Calculated properties

B2 Co3 Sr1 [No. 191], neutral point defect V(Co), 36 atoms per supercell, pure elements as reference | r²SCAN | formation enthalpy: 2.02 eV
HfPtGe [P31m], neutral Ge vacancy (next to 3 Hf and 6 Pt), 27-atom cell, from the pure elements | HSE (remark: doubtful: it includes the strain energy of another functional's geometry) | formation enthalpy: 0.88 eV
Ag1 Ir1 Sc1 Zr1 [No. 216], neutral point defect V(Ag), 32 atoms per supercell, pure elements as reference | PET-OMAD-S (machine-learned potential) | formation enthalpy: 0.40 eV
Nb1 Si8 Ti6 Zr1 [No. 10], neutral point defect V(Ti) (site 3 of 4), 32 atoms per supercell, pure elements as reference | GGA-PBEsol | formation enthalpy: 1.82 eV
CaAu2 [Imma], neutral Ca vacancy, 24-atom cell, Ca-rich | r²SCAN | formation enthalpy: 3.24 eV
F5 Li3 O1 V1 [No. 1], neutral point defect v(F) (site 3 of 5), 30 atoms per supercell, pure elements as reference | r²SCAN | formation enthalpy: 5.35 eV
Ga1 La2 Ni4 Si3 [No. 115], neutral point defect Ga(Ni) (site 2 of 3), 30 atoms per supercell, pure elements as reference | r²SCAN | formation enthalpy: 0.19 eV
Hf5S8Se2 [P3m1], neutral S vacancy (site 2 of 8), 45-atom cell, from the pure elements | MACE-MPA-0+D3(BJ) (machine-learned potential) | formation enthalpy: 3.65 eV